compound; case; theory; remark; shortest bond distance from the H atom, to a neighbouring Si, charge state -1 [Å]; IAO atomic charge of H for the defect in charge state -1 [e]
interstitial hydrogen near the interface between Al2O3 and Si(001); 7.9 Å from interface 2 into the Si, lower (001) Si face in contact with Al2O3, 2×Si bonds for Q = +1, 1×Si bonds for Q = -1; HSE06 hybrid DFT; one site in one model; 1.720; -0.24